First-principles data

Compound, Symmetry, Case, Method, Remark, Result
hydroxyl-terminated wurtzite ZnO(0001) with bridging OH at a surface density of 5.6 nm⁻², -, "surface O atom (bonded to H and 2 Zn; accepting an H bond from O; 0.2 Å above the adsorbate-free surface's top heavy atom) beside the adsorbed product of the step O-H* + SnMe(NMe2)3 → O-SnMe(NMe2)2* + HNMe2, coverage 0.92 per nm²", r2SCAN on r2SCAN+rVV10 geometries, the slab has an unscreened polarization field; the product may have lower forms, "Bader effective charge of oxygen in the ground state -1.27 e; final-state partial charge on O from Bader analysis, including the charge of the core hole -0.82 e"
baddeleyite (zirconium dioxide), -, "Sr_Zr–Nb_Zr, charge -2, spin 1/2, about C1 symmetry, nucleus: Sr with 7 O at 2.29 to 2.48 Å, part of the defect, 3.34 Å from the atom with the most spin", r2SCAN on HSE06 geometries, -, ⁸⁷Sr quadrupolar coupling constant CQ 42.5 MHz; net spin within the atom's Voronoi cell 0.000 electrons
clean Ru(0001) single-crystal surface, -, "ordered monolayer of the phosphonic acid C18H39O3P (R-PO(OH)2 → RPO3* + H2, R = octadecyl), 3.17 molecules per nm², 1 per cell", optB88-vdW on rev-vdW-DF2 geometries, not checked against measurements; noisy by about 0.05 eV, surface work function prior to functionalisation 5.32 eV
bare Co(0001), -, "ordered monolayer of the carboxylic acid C12H22O2 (R-COOH → RCOO* + ½ H2, R = undec-10-enyl), 3.81 molecules per nm², 1 per cell", rev-vdW-DF2, -, "number of gauche dihedrals in the tail chains 0 per cell; mean molecule–substrate bond count 2 per molecule; avg. bond length, adsorbate O to substrate Co 1.98 Å"
amorphous indium gallium oxide with an atomic In:Ga ratio of 3:1, -, "Ga atom (bonded to 4 O; 3.99 Å from the defect) at an O vacancy (charge 0; the missing O was bonded to 2 In and 2 Ga; nearest metals Ga at 1.7 Å, In at 2.3 Å, Ga at 2.4 Å, In at 2.5 Å and Ga at 3.5 Å)", DFT-r2SCAN, not checked against measurements; a learned potential made the glass; the structure isn't a minimum in HSE06; it may ionize in a larger cell; with the core hole its sign may differ, "initial-state chemical shift of the Ga 1s binding energy from its mean in the defect-free film -0.34 eV; initial-state contribution to the Ga 1s binding energy shift, referenced to the same atom with no defect present -0.04 eV"
cubic ordered Ga₀.₈₇₅Al₀.₁₂₅As, F-43m, "point defect K_Al, an ordered alloy, with the pure elements as reservoirs", r2SCAN with HSE06 band edges + a polaron self-interaction correction, not converged with the cell's size; not checked against measurements, "E_form (EF at midgap) 3.52 eV; energetically most favorable charge state, Fermi level halfway between VBM and CBM -1 e"
Zn_Si point defect close to the interface of amorphous SiO₂ on amorphous InGaZnO₄, -, "0.8 Å into the amorphous SiO2 from interface 2, at a site bonded to 4 O", DFT-HSE06, one site in one model; this method missed its lab check, "Fermi contact coupling of 17O at the atom carrying the most spin, charge state -1 -58.8 MHz"
diamond cubic silicon, -, "Niᵢ–S_Si, in its lowest form at each charge", DFT-r2SCAN, -, "donor level (+/0) above Ev 0.30 eV; pressure dependence of the (+1/0) level above EV, d(ET − EV)/dP -18 meV/GPa; pressure dependence of the (+1/0) level depth below EC, d(EC − ET)/dP 0 meV/GPa"
bare Ni(111), -, "ordered monolayer of the amine C8H19N (R-NH2 → RNH2*, R = octyl), 3.85 molecules per nm², 1 per cell", BEEF-vdW on rev-vdW-DF2 geometries, this kind of calculation missed its lab check; such changes were mostly too negative, change in work function after coating (Δφ) -2.63 eV
the reactant complex of the gas-phase ligand exchange MoF5 + SiH2I2 → MoF4I + SiH2FI, -, doublet, ωB97X-D3(BJ), -, r(Mo–F) of the scissile bond 1.90 Å; MBO of the Mo–F bond that breaks in the reaction 0.79; r(Si–I) of the scissile bond 2.46 Å; MBO of the Si–I bond that breaks in the reaction 0.97; molybdenum–iodine distance for the bond that the reaction forms 2.91 Å; bond order (Mayer) of the Mo–I bond formed on going from reactants to products 0.54
"reconstructed amorphous InGaZnO₄ with OH, plus 1.7 HCl per nm²", -, "recoil ejection of Cl from the surface, kick along the outward normal to the Cl atom, which has 1 Cl-Ga bond to the surface and is outermost, 1.16 nm² cell at 0 K, one trajectory after a recoil of 5.369 eV", r2SCAN molecular dynamics, a learned potential made the glass, perpendicular kinetic energy E⊥ of Cl at 10.3 fs 4.57 eV; perpendicular kinetic energy E⊥ of Cl at 20.8 fs 3.44 eV; perpendicular kinetic energy E⊥ of Cl at 32.8 fs 2.47 eV; perpendicular kinetic energy E⊥ of Cl at 47.8 fs 1.68 eV; perpendicular kinetic energy E⊥ of Cl at 65.8 fs 1.20 eV; perpendicular kinetic energy E⊥ of Cl at 86.8 fs 0.92 eV
ZB gallium(III) arsenide, -, "Sn_Ga–N_As, charge 0, spin 1/2, about C3v symmetry", DFT-HSE06, -, combined contribution of all arsenic atoms to the net spin magnetisation 0.40 electrons; combined contribution of all gallium atoms to the net spin magnetisation 0.20 electrons; combined contribution of all nitrogen atoms to the net spin magnetisation 0.21 electrons; combined contribution of all tin atoms to the net spin magnetisation 0.20 electrons
monoclinic hafnia, -, "N_O–Ba_Hf, charge +2, spin 1/2, on the O site with 3 Hf at a mean 2.08 Å, about C1 symmetry, nucleus: N with 2 O at 1.34 to 1.36 Å, 2 Hf at 2.26 to 2.67 Å and 1 Ba at 2.85 Å, part of the defect and with the most spin", DFT-HSE06, -, ¹⁴N isotropic hyperfine coupling constant 49.3 MHz; ¹⁴N dipolar HFCC A_dip (A∥ = A_iso + 2A_dip) 39.1 MHz; ¹⁴N NQCC 5.19 MHz; asymmetry parameter of the electric-field-gradient (EFG) tensor 0.40; net spin within the atom's Voronoi cell 0.625 electrons; atomic s spin population ρs (PAW sphere) 0.024 electrons
"Al₂O₃(0001) (α phase, clean surface)", -, "N atom (in NH2; bonded to 2 H, and to Al of the surface) of the adsorbed product of the step NH3 → NH2* + H* (NH3 dissociates at a bond to H), coverage 0.73 per nm²", PBEsol ΔSCF on r2SCAN+rVV10 geometries, not checked against measurements; the product may have lower forms, ΔEB(N 1s) relative to N bound to 3 H in NH₃(g) -3.08 eV
AlCl₃ on the Al-terminated (10-11) surface of Ni₂Al₃, -, -, detailed balance with unit sticking on rev-vdW-DF2, this method missed its lab check on binding energies, log10(kd/s⁻¹) for desorption at 200 °C -10.1; log10(kd/s⁻¹) for desorption at 300 °C -5.5; log10(kd/s⁻¹) for desorption at 400 °C -2.4
Zn solute at the fcc Ir Σ3 (112)[1-10] STGB, -, "substituting for Ir, 5.52 solute atoms per nm²", PBEsol + spin-orbit coupling + Landauer transport, the same calculation in r2SCAN missed its lab check on pure metals' clean boundaries; may not be converged, change in specific resistance relative to the clean grain boundary 0.413 fΩ m²; specific resistance 1.01 fΩ m²; mean electron reflection probability 65.9 %; Landauer–Büttiker conductance per unit area 0.6493 ×10¹⁵ S/m²
the reaction COH* → CO* + H* on Al/Ru-terminated RuAl(110), -, -, r2SCAN+rVV10//rev-vdW-DF2, not checked against measurements; the slab's lower magnetic state isn't used, energy of reaction with all species adsorbed separately -1.10 eV
Al(001)/P4mm-PbTiO₃(001)/Al(001) junction in short circuit, -, "16 cation planes thick, ending in TiO2 below and PbO above, fcc Al strained to fit the film, abrupt single-domain model, at the bottom electrode", r2SCAN+rVV10, "this method missed its lab check; carriers spilled into the film in r2SCAN+rVV10, so barriers and fields reflect a pinned band edge, not the interface; an electrode reconstructed; sensitive to the k-mesh; includes any change in the interface's bonding", change in electron Schottky barrier height on polarization reversal (P away from minus toward the electrode) 0.33 eV; eff. screening length 0.017 Å
hexagonal HfB₂ (hafnium diboride), P6/mmm, "La diffusion by exchange with a vacancy, on Hf's site, paired with a vacancy of Hf", PBEsol on r2SCAN geometries, not checked against measurements; activation energies built on it missed their lab check, "in-plane migration barrier, (001) plane 6.39 eV; upper-bound activation energy for migration in three dimensions 9.66 eV; highest saddle-point energy for solute jumps, relative to the most stable solute–vacancy pair 3.56 eV"
o-HfO₂ (Pca2_1) anion-codoped with N (1.56% of the anion sites) and H (1.56% of the anion sites), -, "stress-free, Hf32O62NH cell", HSE06 on r2SCAN+rVV10 geometries, not checked against measurements, computed energy band gap (counting any defect levels) 5.44 eV
uncovered (110) face of tantalum, -, "surface Ta atom (bonded to H and 10 Ta, and to Si of the adsorbate; level with the adsorbate-free surface's top heavy atom) beside reacted SiHCl3 (split into ClSi (on Ta), H (on Ta) and 2 × Cl (on Ta)), coverage 0.81 per nm²", r2SCAN+rVV10, other products may be lower, d(Ta–H) 2.00 Å; shortest Ta–Ta bond length 2.74 Å; longest Ta-Ta bond distance 3.56 Å; length of the Ta-Si bond to the adsorbed species 2.48 Å
wurtzite GaN with Ca on 16.7% of the cation sites and Si on 16.7% of the cation sites, -, "(0001) film at 0% biaxial strain, one quasi-random Ga32Ca8Si8N48 cell, lowest unconstrained path found for polarization reversal in 48 formula units", r2SCAN+rVV10, -, transition-state volume per cation 23.77 Å^3; c/a (TS) 1.624; computed energy band gap (at the transition state) 1.76 eV
alpha-gallium(III) oxide, -, "point defect Niᵢ, charge +2, 2 unpaired electrons", DFT-r2SCAN, -, distance between Ni and its 6 nearest O neighbours 2.02 Å; k_stretch(Ni–O) for the 6 nearest O atoms 5.5 eV/Å²; distance between Ni and its 2 nearest Ga neighbours 2.31 Å; k_stretch(Ni–Ga) for the 2 nearest Ga atoms 8.4 eV/Å²
reaction CH3C(CH2)CH2* → tmm* + H* on Hf/N-terminated HfN(100), -, tmm: trimethylenemethane, r2SCAN+rVV10//rev-vdW-DF2, not checked against measurements, energy of reaction with all species adsorbed separately -0.41 eV
amorphous indium zinc oxide with an atomic In:Zn ratio of 5:1, -, "O atom (bonded to 3 In; 3.15 Å from the defect) at an O vacancy (charge +2; the missing O was bonded to 3 In; nearest metals In at 2.3 Å, In at 2.5 Å, In at 3.2 Å, In at 3.6 Å and In at 3.7 Å)", LAK on r2SCAN geometries, such values missed their lab check; a learned potential made the glass; includes a lasting rearrangement of the glass, electric quadrupole coupling constant C_Q of the O-17 nucleus 4.72 MHz
cubic RuSi (ruthenium monosilicide), Pm-3m, "vanadium diffusion by exchange with a vacancy, on Si's site, paired with a vacancy of Si", optB86b-vdW on r2SCAN geometries, not checked against measurements; the lone guest isn't fully relaxed; a moment differs between the k-meshes, solute–vacancy binding energy (positive = attractive) 0.14 eV
"In-Ga-Zn oxide (amorphous, 2:1:3 metal atomic ratio)", -, "O atom (bonded to 2 Ga and 1 Zn; 2.91 Å from the defect) at an O vacancy holding one H (charge -1; as H on metal; the missing O was bonded to 2 In and 2 Zn; nearest metals Zn at 1.7 Å, In at 1.8 Å, Zn at 2.0 Å, In at 2.4 Å and In at 3.5 Å)", LAK on r2SCAN geometries, "such values missed their lab check; a learned potential made the glass; it may ionize in a larger cell; metals trap two of the electrons, and in HSE06 such forms are almost never as stable as charge +1", electric quadrupole coupling constant C_Q of the O-17 nucleus 4.29 MHz
amorphous In-Zn oxide (In:Zn = 2:1), -, "O atom (bonded to 1 In and 2 Zn; 3.68 Å from the defect) at interstitial H (charge -1; as a hydroxyl; nearest metals In at 2.4 Å, In at 2.5 Å, In at 2.6 Å, Zn at 2.6 Å and In at 2.9 Å)", DFT-r2SCAN, "not checked against measurements; a learned potential made the glass; the structure isn't a minimum in HSE06; it may ionize in a larger cell; metals trap two of the electrons, and in HSE06 such forms are almost never as stable as charge +1; includes a lasting rearrangement of the glass; without the cell's charged background, about 0.2 eV higher per unit of positive charge; with the core hole its sign may differ", "initial-state chemical shift of the O 1s binding energy from its mean in the defect-free film -0.21 eV; initial-state contribution to the O 1s binding energy shift, referenced to the same atom with no defect present 0.06 eV"
SiO₂ on polar 4H-SiC surfaces, -, "C dangling bond (backed by three Si) with added NH2 (charge 0; 0.6 Å into the amorphous SiO2 from the interface at the C face (000-1) of 4H-SiC; nearest its centre are N at 0.3 Å, H at 1.0 Å and H at 1.0 Å) in a stack", PBEsol on HSE06 geometries, atoms' shifts narrowly missed their lab check; one small model of the interface, defect-induced initial-state C 1s core-level shift for one atom 1.3 Å from the defect center 0.81 eV; defect-induced initial-state Si 2p core-level shift for one atom 2.5 Å from the defect center -0.04 eV; defect-induced initial-state Si 2p core-level shift for one atom 2.6 Å from the defect center -0.10 eV; defect-induced initial-state O 1s core-level shift for one atom 2.7 Å from the defect center 0.10 eV; defect-induced initial-state Si 2p core-level shift for one atom 2.8 Å from the defect center -0.02 eV; defect-induced initial-state O 1s core-level shift for one atom 2.8 Å from the defect center 0.05 eV
hexagonal Ta₅N₆ (tantalum nitride), P6₃/mcm, point defect Znᵢ, optB86b-vdW on r2SCAN geometries, not checked against measurements, "dissolution energy of Zn, referenced to bulk Zn 2.37 eV"
"hexagonal La₂O₃(0001), initially bare, with 5.8 O per nm² each replaced by 2 F", -, "removal of one surface atom as LaF3(g), 1.20 nm² cell", RPBE//r2SCAN+rVV10, "not checked against measurements; a rebuilt layer, which a real surface needn't reach; an upper bound; the slab may be too thin", "removal energy of the most easily removed site found, with surface species providing any ligands 4.85 eV"
"In-Ga-Zn oxide (amorphous, 1:2:1 metal atomic ratio)", -, "O atom (neighbours Ga at 1.86 Å (which has 4 O), Ga at 1.86 Å (5 O), In at 2.25 Å (6 O)), defect-free, quenched sample 7, 1 eV broadening, energy scale calibrated to ZnO's measured peak", r2SCAN with half a core hole, such values missed their lab check; a learned potential made the glass, "X-ray absorption onset E_onset at the O K edge (0.25 Mb criterion) 532.29 eV; O K-edge absorption centroid position in the 528–548 eV window 539.07 eV; X-ray absorption peak energy Ep (O K edge, 1st of 3 peaks) 534.4 eV; energy of the 2nd of 3 peaks in the O K-edge XANES 538.5 eV; E_peak (O K-edge absorption, peak 3 of 3) 547.3 eV"